- Ca$_6$Se$_3$O$_2$ [C2/m]: MACE-MPA-0 (machine-learned potential) volume 23.3 A^3/atom
- intermetallic Ag$_5$Y [P4/mmm], on the lattice of Mg5Y: DFT (LDA) theoretical bandgap 0.00 eV
- Cd$_4$SSe$_2$Te [Cmmm]: DFT-PBEsol (remark: without LO-TO splitting) highest optical phonon frequency at Γ 195 1/cm
- InAl$_4$Sb$_5$ (indium aluminum antimonide) [Imm2], +3% biaxial strain in the (001) plane: mTASK theoretical lowest direct bandgap 2.115 eV
- Zn$_3$BeS$_3$Se [R3m]: SevenNet-l3i5 (machine-learned potential) elastic stiffness coefficient c$_{44}$ 26.45 GPa, Poisson's ratio (Voigt–Reuss–Hill average) 0.317, longitudinal sound velocity v$_l$ (polycrystalline) 5.248 km s⁻¹, S-wave velocity of the polycrystalline material 2.718 km s⁻¹, elastic Debye temperature θ$_D$ 335.9 K
- intermetallic Cu$_3$Sn [P6$_3$/mmc], +2% biaxial strain in the (0001) plane: PET-OMAD-S (machine-learned potential) strain energy per atom 4.410 meV/atom, direction-averaged in-plane stress σ$_{ip}$ (positive for tension) 2.403 GPa
- Li$_2$SnSe$_3$ (lithium tin selenide) [Imm2]: DFT-HSE06 theoretical bandgap 1.92 eV
- InGa$_4$Al$_3$As$_8$ (indium gallium aluminum arsenide) [R3m]: PET-OMat-S (machine-learned potential) B$_0$ 60 GPa